DFT results

Calculations on Ti2Si (space group I4/mcm) with r²SCAN yield a highest phonon frequency ω_max of 453 1/cm, a mean phonon frequency of 269 1/cm, a TD derived from the average phonon frequency of 517 K, a largest phonon band gap of 0 1/cm, a zero-point energy correction of 50.1 meV per atom and a specific heat at constant volume at 298 K of 0.521 J g⁻¹ K⁻¹.